Computed values

* Y₂SnC(11-20) (P6₃/mmc, #194), 5.4 Å thick film: DFT (LDA) WF 3.12 eV